Simulation summary

* beta-Na₃PS₄: r2SCAN magnetic moment 0.0 μB per atom
* Ni₂HfTe₂ (space group P-3m1, no. 164): r2SCAN+rVV10 magnetic moment 0.0 μB per atom